Calculated properties

When *CH$_2$CHCHCH$_2$ + *O → *CH$_2$CHCCH$_2$ + *OH on Mo(110) is calculated with rev-vdW-DF2 (remark: this method missed its lab check), the transition-state energy relative to the separately adsorbed reactants is 1.38 eV.
We ran PBEsol on the bcc Fe Σ13(431)[$\bar{1}$11] symmetric tilt GB (remark: the same calculation in r2SCAN missed its lab check; the boundary has opposed moments) and found that its grain boundary energy is 1.576 J m⁻².
We ran RPBE//rev-vdW-DF2 on SiH$_2$Cl* → SiH$_2$* + Cl* on Ni(111) and found that its E$_a$ from the adsorbed reactant is 0.45 eV.
We ran HSE06 on near-interfacial V_O defect with one N atom added, a-HfO$_2$ on a-InGaZn$_4$O$_7$ (0.2 Å into the amorphous HfO2 from interface 1) (remark: one site in one model; the defect moves or rebonds away from this site; a lower structure may be missing; includes a wider rearrangement of the stack; not checked against measurements) and found that its E$_{bind}$ of N (isolated-atom reference, positive = stable against loss of the atom), same charge +2 with and without the atom is 0.69 eV, its nitrogen binding energy (positive when bound, relative to the free atom) for E$_F$ at the top of the valence band of amorphous InGaZn$_4$O$_7$ is 1.70 eV and its nitrogen binding energy (positive when bound, relative to the free atom) for a midgap Fermi level in amorphous InGaZn$_4$O$_7$ is 0.69 eV.
When an Al atom (in AlCl3; bonded to 3 Cl, and to O of the surface; one of 2 alike) of reacted Al2Cl6 (split into 2 × AlCl3 (on O)) on α-cristobalite SiO2(101) with 4.9 single silanols per nm² (coverage 0.61 per nm²) is calculated with r²SCAN ΔSCF on r²SCAN+rVV10 geometries (remark: its lab check passed, but had no case like this; its calibration, in a metal, may not carry over; other products may be lower), the Al 2p3/2 binding energy (referenced to the vacuum level of the adsorbate-free surface, calibrated to one measured line) is 80.77 eV.
When the reactant complex (RC) for the ligand-exchange reaction Ta(CH$_3$)$_3$Cl$_2$ + AlH$_3$ → TaH(CH$_3$)$_2$Cl$_2$ + AlH$_2$(CH$_3$) in the gas phase (singlet) is calculated with ωB97X-D3(BJ), the relative entropy at 298 K and 1 bar (vs. separated reactants) is -158.0 J/(mol K), the internuclear distance R(Ta–Al) of the additional bond between the two reactant fragments is 3.11 angstrom, the Ta–Al Mayer BO (additional inter-reactant bond) is 0.23, the internuclear distance R(Cl–Al) of the additional bond between the two reactant fragments is 2.23 angstrom, the Cl–Al Mayer BO (additional inter-reactant bond) is 0.73 and the Hirshfeld charge of the first reactant fragment is 0.08 e.
We ran r²SCAN molecular dynamics on the recoil ejection of F from the surface of HF-treated Si(111) (starting termination of one H per top Si, uptake of 0.9 HF per nm²) (kick along the outward normal to the F atom, which has 1 F-Si bond to the surface and is outermost, 1.15 nm² cell at 0 K, one trajectory after a recoil of 6.616 eV) and found that its force on fluorine directed back towards the surface at 6.88 fs is 3.82 eV/Å, its force on fluorine directed back towards the surface at 15.16 fs is 2.88 eV/Å, its force on fluorine directed back towards the surface at 24.16 fs is 2.07 eV/Å, its force on fluorine directed back towards the surface at 36.16 fs is 1.04 eV/Å, its force on fluorine directed back towards the surface at 51.16 fs is 0.46 eV/Å and its force on fluorine directed back towards the surface at 67.66 fs is 0.29 eV/Å.
We ran rev-vdW-DF2//r²SCAN+rVV10 on the etch reaction ScF3(s) + 3 Hacac(g) → Sc(acac)3(g) + 3 HF(g) of bulk ScF3 in Pm-3m (remark: only r2SCAN+rVV10 has a lab check's verdict) and found that its overall reaction energy per removed atom is 2.29 eV.
We ran PBE0-D3(BJ)/SMD//B3LYP-D4 with no outer waters on the conversion of [Hf(HO$_2$)(OH)$_3$(H$_2$O)$_2$] to [Hf(HO$_2$)$_2$(OH)$_2$(H$_2$O)$_2$] in water with uptake of H$_2$O$_2$ and release of H$_2$O (ligand, in any protonation state: peroxide) (remark: not checked against measurements, and ωB97M-V/SMD's mean absolute error on binding constants is 8.1 log units) and found that its log K$_{eq}$ at 25 °C is -0.5.
We ran transition-state theory on optB88-vdW//r²SCAN+rVV10 on the reaction Hf(NMe2)4 → Hf(NMe2)3* + NMe2* (Hf(NMe2)4 = tetrakis(dimethylamido)hafnium) at a full inhibitor layer of pyridine (bound by pyridine → C5H4N* + ½ H2; 4.7 per nm²) on clean (111) surface of copper (1.48 nm² cell, gas at 10 Pa) (remark: not checked against measurements; from a constrained structure, not a true saddle; the final products' energy is unknown; the inhibitors move aside, over an unknown barrier; with estimated vibrations) and found that its log10 of the net rate per site in s⁻¹ at 150 °C, for this reaction in the absence of competing ones is -47.8, its log10 of the net rate per site in s⁻¹ at 250 °C, for this reaction in the absence of competing ones is -39.7 and its log10 of the net rate per site in s⁻¹ at 350 °C, for this reaction in the absence of competing ones is -34.2.
When the reaction Si-CH3 + HCl → Si-Cl + CH4 of one molecule with one Si-CH3 bond in hydrogenated amorphous silicon carbide (SiC:H) with 42% H (modelled as Si40C44H60) (at one 1.89 Å bond picked as typical, with the attacked Si bonded to 3 C and 1 Si, and the leaving C to 3 H and 1 Si at angles of 107°, 107° and 119° to the bond) is calculated with rev-vdW-DF2 on r²SCAN+rVV10 geometries (remark: barely checked against measurements; the glass is a bond-switching model; probably about 0.2 eV too low, to judge by coupled cluster on molecules; the highest of 2 saddles), the barrier height ΔE‡ relative to the infinitely separated molecule and glass is 1.49 eV and the barrier to reaction from the molecule's energetically most favourable state beside the bond is 2.02 eV.
When an O atom (bonded to 1 In and 3 Zn; 2.50 Å from the defect) at an O vacancy holding two H (charge 0; as two H on metals; the missing O was bonded to 2 Ga and 1 Zn; nearest metals Ga at 1.9 Å, Zn at 2.1 Å, Ga at 2.5 Å, Ga at 3.1 Å and Zn at 3.4 Å) in non-crystalline InGaZnO$_4$ is calculated with r2SCAN (remark: such values missed their lab check; a learned potential made the glass), the electric quadrupole coupling constant C_Q of the O-17 nucleus is -2.48 MHz and the asymmetry parameter η of the electric field gradient tensor is 0.68.
We ran r²SCAN-D4//ωB97X-D3(BJ) on the gas-phase electron-impact dissociative ionization OsBr$_2$ + e⁻ → Br⁺ + OsBr + 2e⁻ (remark: not checked against measurements; includes a large, rough spin-orbit shift) and found that its reaction threshold energy from thermochemistry at 0 K is 15.24 eV.
We ran r²SCAN+rVV10 on the Cu(111)/w-Al$_{0.75}$Y$_{0.25}$N(0001)/Cu(111) capacitor in short circuit (8 cation planes thick, ordered alloy with zigzag chains of the rarer cation, fcc Cu strained to fit the film, abrupt single-domain model, planes counted from the interface that the polarization points away from) (remark: not checked against measurements) and found that its DOS at the Fermi level in cation layer 1 is 0.022 per eV per cation, its DOS at the Fermi level in cation layer 2 is 0.0048 per eV per cation, its DOS at the Fermi level in cation layer 3 is 0.00035 per eV per cation, its DOS at the Fermi level in cation layer 4 is 0.00010 per eV per cation, its DOS at the Fermi level in cation layer 5 is 0.00027 per eV per cation and its DOS at the Fermi level in cation layer 6 is 0.0011 per eV per cation.
When the S$_\text{O}$ defect in α-Al$_2$O$_3$ (net spin 1 μB at charge +3 and 0 μB at charge +2, in a metastable form at charge +2) is calculated with HSE06 (remark: it has rearranged away from the named sites; one charge is never the lowest (negative U); such energies were too low in their lab check), the vertical transition energy for radiative electron capture, initial charge state +3 is 3.46 eV, the vertical absorption energy for exciting an electron from the defect at charge +2 to the conduction band is 8.07 eV and the vertical photoionization energy for hole emission from charge state +3 is 4.66 eV.
When H adsorbed on the Al-terminated (110) surface of θ-CuAl$_2$ (one atom per cell) (cut with its top layer 1.35 Å above the next (Al) layer, termination variant 1, 163 Å² surface cell) is calculated with r²SCAN + Boltzmann transport (remark: this method missed its lab check on pure metals), the degree of diffuse electron scattering, 1 - p (0 when purely specular) is 0.440, the thickness-normalized surface resistivity contribution, Δρ·t per surface, thick film, current-direction average is 5.77 μΩ cm nm, the one surface's contribution to (ρ − ρ$_0$)d in a thick film with current along [001] is 4.66 μΩ cm nm, the one surface's contribution to (ρ − ρ$_0$)d in a thick film with current along [1$\bar{1}$0] is 6.89 μΩ cm nm, the diffuse electron scattering cross section per defect is 8.9 Å² and the increase in ρt over the clean surface, normalized to 1 defect per nm² is 1.16 μΩ cm nm.